DFT results

CHOH* dissociation to HCO* + H* on Ni-terminated δ-Ni2Si(100) (cell axes ordered b < a < c) by optB88-vdW//rev-vdW-DF2 (remark: the same calculation in rev-vdW-DF2 missed its lab check) -> energy barrier for the surface reaction from the adsorbed initial state 0.53 eV
isolated Cu adatom at a close-packed step edge of Mo(110) by transition-state theory on PBEsol with r2SCAN+rVV10's prefactor (remark: the same calculation in r2SCAN+rVV10 missed its lab check on barriers) -> step-edge diffusion hop rate per path along the lower side of the step at 25 °C 1.7e+06 s⁻¹, step-edge diffusion hop rate per path along the lower side of the step at 100 °C 3e+07 s⁻¹, step-edge diffusion hop rate per path along the lower side of the step at 250 °C 8e+08 s⁻¹, step-edge diffusion hop rate per path along the lower side of the step at 400 °C 4.9e+09 s⁻¹
hydrogen interstitial (H_i) in a-In-Ga-Zn-O with In:Ga:Zn = 2:2:1, N = 168 atoms, sample 4 by HSE06 + transition-state theory with r2SCAN prefactors (remark: a learned potential made the glass; the activation energy is too high, to judge by measurements) -> log₁₀ Dq (cm² s⁻¹), q = +1, at 100 °C -18.6, log₁₀ Dq (cm² s⁻¹), q = +1, at 200 °C -15.1, log₁₀ Dq (cm² s⁻¹), q = +1, at 300 °C -12.9, log₁₀ Dq (cm² s⁻¹), q = +1, at 400 °C -11.3
Sn–Au pair (neutral atoms, isolated), collision treated classically, repulsive wall only, lowest state found, as a function of relative translational energy by scalar-relativistic LDA (remark: not checked against measurements) -> momentum-transfer cross section at 100 eV 5.70 Å², momentum-transfer cross section at 300 eV 3.79 Å², momentum-transfer cross section at 1000 eV 2.19 Å², momentum-transfer cross section at 3000 eV 1.23 Å²
amorphous In-Zn oxide (In:Zn = 1:3), O atom (bonded to 1 In and 3 Zn; 2.99 Å from the defect) at interstitial H (charge -1; as a hydroxyl; nearest metals In at 2.3 Å, Zn at 2.4 Å, Zn at 2.6 Å, In at 2.7 Å and Zn at 2.7 Å) by r2SCAN (remark: not checked against measurements; a learned potential made the glass; it may ionize in a larger cell; metals trap two of the electrons, and in HSE06 such forms are almost never as stable as charge +1; without the cell's charged background, about 0.2 eV higher per unit of positive charge; with the core hole its sign may differ) -> initial-state O 1s core-level binding energy shift relative to the O average in the defect-free film 0.24 eV, initial-state oxygen 1s core-electron binding energy minus that of the same atom without the defect 0.27 eV
bare Rh(111), ordered monolayer of the thiol C18H38S (R-SH → RS* + ½ H2, R = octadecyl), 4.02 molecules per nm², 1 per cell by BEEF-vdW on rev-vdW-DF2 geometries (remark: not checked against measurements) -> monolayer formation energy per molecule from the uncoated substrate and the vapor (negative values favorable) -2.67 eV, work function of the unfunctionalized surface 5.35 eV
*CH2NCH2 → *CH2NCH + *H over Ir(111) by optB88-vdW//rev-vdW-DF2 (remark: not checked against measurements) -> reaction energy with each species adsorbed separately -0.24 eV
Pbcn Hf0.5Zr0.5O2 (100) slab in vacuum (6 cation layers), indexed on a 4.9 × 5.7 × 5.2 Å cell, Hf and Zr in alternate planes, in-plane lattice relaxed, with areas as cut, bare by r2SCAN+rVV10 (remark: not checked against measurements) -> γ_surf (mean of both faces) 2.19 J m⁻², excess energy over the monoclinic bulk crystal (space group P21/c) 808.9 meV per cation, energy of the uncleaved crystal above the bulk monoclinic phase (space group P21/c) 131.9 meV per cation, abs(E_vac(top face) − E_vac(bottom face)) 0.00 eV
clean W(110) surface, tetraisopropoxohafnium adsorbed on a full inhibitor layer of acetic acid (bound by AcOH → C2H3O2* + ½ H2; 7.4 per nm²), 1.48 nm² of surface per supercell by transition-state theory on rev-vdW-DF2//r2SCAN+rVV10 (remark: not checked against measurements; with estimated vibrations) -> log10 of the first-order rate constant for molecular desorption in s⁻¹ at 150 °C 12.2
IrSi deposition on the Si-terminated (011) face of IrSi (indexed with b < a < c) by thermal ALD with successive exposures to IrCl3, SiH4 and H2, doses: 10 Pa for 2 s then 100 Pa for 10 s then 100 Pa for 10 s, with 5 s purges by a mean-field microkinetic model on r2SCAN+rVV10//rev-vdW-DF2 (worse than guessing on published processes) (remark: this model missed its lab check; growth from the precursor alone may be false; some by-products' volatility is assumed; saturation is unsure, as dense layers rebuild the surface; self-limited growth, off the film's composition) -> net GPC (Ir, 200 °C) 6.2 atoms/nm², net GPC (Si, 200 °C) 2.5 atoms/nm²
gaseous YCl3(NCMe)⁺, doublet, cation of: (acetonitrile)trichloroyttrium by ωB97X-D3(BJ) -> ∠(Cl–Y–N)_max 116 degrees
amorphous InGaZnO4, O atom (of a hydroxyl; neighbours Zn at 1.96 Å (which has 4 O), Ga at 2.08 Å (5 O), Zn at 2.31 Å (5 O); H at 0.970 Å; 0.97 Å from the defect) at interstitial H (charge -1; as a hydroxyl; nearest metals Zn at 2.4 Å, Ga at 2.4 Å, Zn at 2.7 Å, In at 3.1 Å and In at 3.3 Å) by r2SCAN ΔSCF (remark: a learned potential made the glass; metals trap two of the electrons, and in HSE06 such forms are almost never as stable as charge +1; includes a lasting rearrangement of the glass; without the cell's charged background, about 0.2 eV higher per unit of positive charge) -> ΔEB(O 1s) with respect to the pristine-film O average 1.46 eV